When Ge: the Ge(001) surface with 3 P and 3 H added, structure 1bff27 is calculated with PBEsol, the relative energy (starting structure = 0) is 0.16 eV.

We ran PBEsol on Si: the Si(001) surface with 2 Cl and 1 O added, structure 1fbbb5 and found that its relative energy (starting structure = 0) is -0.54 eV.

When SiO2: α-quartz with 2 C, 1 O and 2 H added, structure 10ed06 is calculated with PBEsol, the relative energy (starting structure = 0) is -0.29 eV.

When HfO2: polar orthorhombic HfO2 with 2 Si added, and 2 Hf and 1 O removed, in charge state +2, structure 2ee438 is calculated with PBEsol, the relative energy (starting structure = 0) is -0.81 eV.

We ran PBEsol on SiC: 4H-SiC with 2 Al and 1 C added, and 3 Si removed, in charge state −2, structure 28a276 and found that its relative energy (starting structure = 0) is 0.03 eV.

We ran PBEsol on GaN: GaN with 2 N and 2 H added, in charge state +2, structure 9c7de8 and found that its relative energy (starting structure = 0) is -3.18 eV.